First-principles data

At the r²SCAN level, the (11-20) facet of Ga2AlAsSb2 [P3m1, #156] (thickness t = 4.2 Å) shows an avg. NN distance r_NN of 2.507 Å, a geometric slab thickness excluding atomic radii of 2.886 Å and a shortest interatomic distance of 2.394 Å.
At the r2SCAN+D3(BJ) level, a 2D form of ordered Sb2Se0.5Te2.5 [P2/m, #10] (3-layer slab) shows an avg. NN distance r_NN of 2.995 Å, a height difference Δz between the highest and lowest atoms of 27.93 Å and an average layer-to-layer distance of 10.29 Å.
According to GGA-PBEsol, the (100) facet of loellingite FeAs2 (thickness t = 7.9 Å) (remark: doubtful) has an avg. NN distance r_NN of 2.280 Å, a geometric slab thickness excluding atomic radii of 7.206 Å and a shortest interatomic distance of 2.245 Å.
According to rev-vdW-DF2, a 2D form of NiClI [R3m, #160] (1-layer slab) has an avg. NN distance r_NN of 2.533 Å, a height difference Δz between the highest and lowest atoms of 2.817 Å and a unit cell dimension a of 3.709 Å.
At the GGA-PBEsol level, the (10-11) facet of GeSb2Te4 [R-3m, #166] (thickness t = 7.6 Å) shows an avg. NN distance r_NN of 2.816 Å, a geometric slab thickness excluding atomic radii of 7.381 Å and a shortest interatomic distance of 2.705 Å.
According to PBE+D3(BJ), a 2D form of CrSiTe3 [R-3, #148] (2-layer slab) has an avg. NN distance r_NN of 2.522 Å, a height difference Δz between the highest and lowest atoms of 10.14 Å and an average layer-to-layer distance of 6.693 Å.
At the GGA-PBE level, the (11-20) facet of WC-type NbN [P-6m2, #187] (thickness t = 8.9 Å) shows an avg. NN distance r_NN of 2.155 Å, a geometric slab thickness excluding atomic radii of 7.201 Å and a shortest interatomic distance of 2.053 Å.
According to GGA-PBE, the (110) facet of cesium potassium telluride (CsKTe3) [Cmc21, #36] (thickness t = 13.9 Å) has an avg. NN distance r_NN of 3.170 Å, a geometric slab thickness excluding atomic radii of 13.14 Å and a shortest interatomic distance of 2.789 Å.
At the GGA-PBE level, the (11-20) surface of wurtzite CuCl [P63mc] (5.7 Å film) shows an avg. NN distance r_NN of 2.240 Å, a geometric slab thickness excluding atomic radii of 4.383 Å and a shortest interatomic distance of 2.223 Å.
At the GGA-PBEsol level, the (11-20) facet of MgZnSSe [R3m, #160] (thickness t = 6.0 Å) shows an avg. NN distance r_NN of 2.355 Å, a geometric slab thickness excluding atomic radii of 4.544 Å and a shortest interatomic distance of 2.240 Å.
At the GGA-PBEsol level, a (110) film of CdSe (about 8 Å thick, with Te for the outermost Se) shows an avg. NN distance r_NN of 2.775 Å, a height difference Δz between the highest and lowest atoms of 6.772 Å and a minimum distance d_min from a substitution site to any atom in the rest of the slab of 2.892 Å.
At the r²SCAN level, the (001) facet of Au-Be compound AuBe [P213, #198] (thickness t = 4.7 Å) shows an avg. NN distance r_NN of 2.330 Å, a geometric slab thickness excluding atomic radii of 2.744 Å and a shortest interatomic distance of 2.330 Å.
According to PBE+D3(BJ), a sheet of SnSSe [C2/m] (2 layers) has an avg. NN distance r_NN of 2.635 Å, a height difference Δz between the highest and lowest atoms of 9.216 Å and an average layer-to-layer distance of 5.950 Å.
At the GGA-PBEsol level, the (100) surface of ZrO2 [P42/nmc] (3.6 Å film) shows an avg. NN distance r_NN of 1.981 Å, a geometric slab thickness excluding atomic radii of 1.887 Å and a shortest interatomic distance of 1.981 Å.
At the GGA-PBEsol level, the (010) facet of ordered Ge0.25Si0.75O2 [Immm, #71] (thickness t = 9.0 Å) shows an avg. NN distance r_NN of 1.749 Å, a geometric slab thickness excluding atomic radii of 8.397 Å and a shortest interatomic distance of 1.678 Å.
At the GGA-PBE level, the (11-20) surface of Cd5S3Se2 [R3m] (8.5 Å film) shows an avg. NN distance r_NN of 2.539 Å, a geometric slab thickness excluding atomic radii of 7.077 Å and a shortest interatomic distance of 2.493 Å.
According to GGA-PBEsol, a film, in (110) orientation, of aluminum phosphide (AlP) (~10 Å thick, outermost P replaced by Sb) has an avg. NN distance r_NN of 2.389 Å, a height difference Δz between the highest and lowest atoms of 8.960 Å and a minimum distance d_min from a substitution site to any atom in the rest of the slab of 2.572 Å.
At the r²SCAN level, the (010) surface of demicheleite-(I) (BiSI) [Pnma] (4.2 Å film) shows an avg. NN distance r_NN of 2.730 Å, a geometric slab thickness excluding atomic radii of 3.370 Å and a shortest interatomic distance of 2.528 Å.
According to GGA-PBE, a film, in (11-20) orientation, of GeTe (~13 Å thick, outermost Ge replaced by Pb) has an avg. NN distance r_NN of 2.907 Å, a height difference Δz between the highest and lowest atoms of 11.05 Å and a minimum distance d_min from a substitution site to any atom in the rest of the slab of 3.016 Å.
At the r²SCAN level, the (100) surface of Pt2Mo-type VNi2 [Immm] (5.0 Å film) shows an avg. NN distance r_NN of 2.392 Å, a geometric slab thickness excluding atomic radii of 3.554 Å and a shortest interatomic distance of 2.359 Å.
At the GGA-PBE level, the (11-20) surface of Co2NiSi6 [P-3m1] (3.8 Å film) shows an avg. NN distance r_NN of 2.298 Å, a geometric slab thickness excluding atomic radii of 2.112 Å and a shortest interatomic distance of 2.280 Å.
At the PBE+D3(BJ) level, a 2D form of Sn3SSe5 [R3, #146] (2-layer slab) shows an avg. NN distance r_NN of 2.667 Å, a height difference Δz between the highest and lowest atoms of 9.204 Å and an average layer-to-layer distance of 5.994 Å.
At the GGA-PBE level, a film, in (101) orientation, of barium iron arsenide (BaFe2As2) (~8 Å thick, outermost As replaced by P) (remark: doubtful: the cells may be in different spin or electronic states, so their differences needn't come from the stated change) shows an avg. NN distance r_NN of 2.454 Å, a height difference Δz between the highest and lowest atoms of 6.101 Å and a minimum distance d_min from a substitution site to any atom in the rest of the slab of 2.213 Å.
According to GGA-PBEsol, the (001) facet of karrooite (MgTi2O5) (thickness t = 10.0 Å) has an avg. NN distance r_NN of 1.841 Å, a geometric slab thickness excluding atomic radii of 8.954 Å and a shortest interatomic distance of 1.679 Å.
At the LDA level, the (0001) facet of hexagonal close-packed Ni (thickness t = 8.0 Å) shows an avg. NN distance r_NN of 2.409 Å, a geometric slab thickness excluding atomic radii of 5.911 Å and a shortest interatomic distance of 2.409 Å.
According to GGA-PBEsol, the (100) facet of In5P2As2Sb [I-4m2, #119] (thickness t = 4.3 Å) has an avg. NN distance r_NN of 2.555 Å, a geometric slab thickness excluding atomic radii of 3.999 Å and a shortest interatomic distance of 2.479 Å.
According to GGA-PBE, a 2D form of BiSc3Se2TeS3 has an avg. NN distance r_NN of 2.633 Å, a height difference Δz between the highest and lowest atoms of 6.487 Å, a unit cell dimension a of 3.921 Å, a cell length b of 6.830 Å, a mean interatomic distance between tellurium and its 3 nearest neighbouring atoms of 2.902 Å and a mean interatomic distance between sulfur and its 3 nearest neighbouring atoms of 2.556 Å.
At the GGA-PBE level, the (11-20) facet of zirconium carbide (ZrC) [R3m, #160] (thickness t = 9.9 Å) shows an avg. NN distance r_NN of 2.199 Å, a geometric slab thickness excluding atomic radii of 8.382 Å and a shortest interatomic distance of 2.096 Å.
According to GGA-PBE, the (110) facet of LiPN2 [I-42d, #122] (thickness t = 6.4 Å) has an avg. NN distance r_NN of 1.689 Å, a geometric slab thickness excluding atomic radii of 5.631 Å and a shortest interatomic distance of 1.527 Å.
According to GGA-PBE, the (100) surface of YSc2In2N5 [C2/m] (9.5 Å film) has an avg. NN distance r_NN of 2.192 Å, a geometric slab thickness excluding atomic radii of 8.144 Å and a shortest interatomic distance of 2.025 Å.
According to r2SCAN+D3(BJ), a sheet of MoW2S6 [Cm] (2 layers) has an avg. NN distance r_NN of 2.403 Å, a height difference Δz between the highest and lowest atoms of 9.319 Å and an average layer-to-layer distance of 6.203 Å.
According to GGA-PBEsol, a film, in (100) orientation, of ordered Ba0.8Sr0.2 (thickness ≈ 11 Å, indexed as {210} in the underlying cubic cell, Cs substituted for the outermost Ba) has an avg. NN distance r_NN of 4.232 Å, a height difference Δz between the highest and lowest atoms of 11.39 Å and a minimum distance d_min from a substitution site to any atom in the rest of the slab of 4.710 Å.